DFT results

Task: estimate the PET-OMAD-S (machine-learned potential) result for Ba1 Cs2 Se4 Zn2 in No. 12.
Answer: shear modulus (Hill average) 11.56 GPa, Young's modulus (Hill average) 28.29 GPa, Poisson's ratio (Hill average) 0.224, longitudinal speed of sound in a polycrystal 2.594 km/s, transverse speed of sound in a polycrystal 1.547 km/s and elastic Debye temperature 159.8 K

Q: What does PET-OMAD-S+D3(BJ) (machine-learned potential) give for GaBrI2 in Cm?
A: The shear modulus (Hill average) is 7.72 GPa, the Young's modulus (Hill average) is 19.55 GPa and the Poisson's ratio (Hill average) is 0.266.

Task: estimate the PBEsol result for Ba1 Hf1 O8 V2 in No. 164.
Answer: shear modulus (Hill average) 28.35 GPa, Young's modulus (Hill average) 74.98 GPa, elastic constant C11 131.6 GPa, elastic constant C12 68.01 GPa and elastic constant C13 37.76 GPa

Task: estimate the r2SCAN result for tetragonal MgH2.
Answer: shear modulus (Hill average) 38.47 GPa, Young's modulus (Hill average) 93.30 GPa, elastic constant C11 78.07 GPa, elastic constant C12 39.17 GPa and elastic constant C13 29.87 GPa

Q: What does PBEsol give for As2 Ge1 O8 Sr1 in No. 12?
A: The shear modulus (Hill average) is 46.38 GPa, the Young's modulus (Hill average) is 113.5 GPa, the Poisson's ratio (Hill average) is 0.223, the longitudinal speed of sound in a polycrystal is 5.310 km/s and the transverse speed of sound in a polycrystal is 3.170 km/s.

Task: estimate the r2SCAN result for RbVOBr4 in C2.
Answer: shear modulus (Hill average) 5.24 GPa, Young's modulus (Hill average) 13.26 GPa, Poisson's ratio (Hill average) 0.265, longitudinal speed of sound in a polycrystal 2.087 km/s, transverse speed of sound in a polycrystal 1.180 km/s and elastic Debye temperature 126.1 K

Task: estimate the MACE-MPA-0 (machine-learned potential) result for Ag1 Cu1 Pd2 Sn8 in No. 139.
Answer: shear modulus (Hill average) 17.56 GPa, Young's modulus (Hill average) 48.42 GPa, highest zone-centre vibration of the computed cell 134.4 cm⁻¹, energy of mixing from PdAgSn4 and PdCuSn4 in the P4/mmm structure 0.447 meV/atom, Poisson's ratio (Hill average) 0.379 and longitudinal speed of sound in a polycrystal 3.443 km/s

Task: estimate the SevenNet-0 (machine-learned potential) result for Hg1 Mn3 S2 Se2 in No. 160 (remark: not the ground state).
Answer: shear modulus (Hill average) 12.54 GPa, Young's modulus (Hill average) 34.84 GPa, elastic constant C11 71.49 GPa, elastic constant C12 43.63 GPa, elastic constant C13 40.03 GPa and elastic constant C33 79.96 GPa

Task: estimate the MACE-MPA-0 (machine-learned potential) result for C4 Si1 Ti2 V1 in No. 156.
Answer: shear modulus (Hill average) 58.25 GPa, Young's modulus (Hill average) 155.1 GPa, elastic constant C11 250.7 GPa, elastic constant C12 116.9 GPa, elastic constant C13 95.21 GPa and elastic constant C33 260.9 GPa

Q: What does PET-OMAD-S (machine-learned potential) give for Cd1 Li1 Rb1 S1 Se1 in No. 20?
A: The shear modulus (Hill average) is 12.01 GPa, the Young's modulus (Hill average) is 30.87 GPa, the highest zone-centre vibration of the computed cell is 350.8 cm⁻¹, the energy of mixing from RbLiCdS2 and RbLiCdSe2 in the I-4m2 structure is 3.122 meV/atom, the Poisson's ratio (Hill average) is 0.286 and the longitudinal speed of sound in a polycrystal is 3.079 km/s.

Task: estimate the PBEsol result for Ge1 Si5 Sn2 in No. 111.
Answer: shear modulus (Hill average) 45.93 GPa, Young's modulus (Hill average) 113.8 GPa, elastic constant C11 117.5 GPa, elastic constant C12 49.82 GPa, elastic constant C13 50.11 GPa and elastic constant C33 119.5 GPa

Task: estimate the LDA result for In2TlAl2Sb5 in Imm2.
Answer: shear modulus (Hill average) 24.82 GPa, Young's modulus (Hill average) 63.53 GPa, Poisson's ratio (Hill average) 0.280, longitudinal speed of sound in a polycrystal 3.766 km/s, transverse speed of sound in a polycrystal 2.083 km/s and elastic Debye temperature 218.0 K

Q: What does PBEsol give for Cd6 Se5 Te1 in No. 8?
A: The shear modulus (Hill average) is 14.81 GPa, the Young's modulus (Hill average) is 40.40 GPa, the highest zone-centre vibration of the computed cell is 190.4 cm⁻¹, the energy of mixing from CdSe and CdTe in the R3m structure is 8.579 meV/atom, the Poisson's ratio (Hill average) is 0.364 and the longitudinal speed of sound in a polycrystal is 3.488 km/s.

Q: What does PET-OMAD-S (machine-learned potential) give for Ba1 Sr2 Te3 in No. 164?
A: The shear modulus (Hill average) is 18.65 GPa, the Young's modulus (Hill average) is 47.00 GPa, the elastic constant C11 is 56.69 GPa, the elastic constant C12 is 17.84 GPa, the elastic constant C13 is 23.97 GPa and the elastic constant C33 is 48.44 GPa.

Task: estimate the r2SCAN result for Cd1 Te7 Zn6 in No. 160.
Answer: shear modulus (Hill average) 22.82 GPa, Young's modulus (Hill average) 59.07 GPa, elastic constant C11 82.68 GPa, elastic constant C12 32.00 GPa and elastic constant C13 27.61 GPa

Task: estimate the PBEsol result for Au2 In2 Sn1 in No. 164.
Answer: shear modulus (Hill average) 9.36 GPa, Young's modulus (Hill average) 26.88 GPa, elastic constant C11 82.95 GPa, elastic constant C12 60.99 GPa, elastic constant C13 65.64 GPa and elastic constant C33 80.51 GPa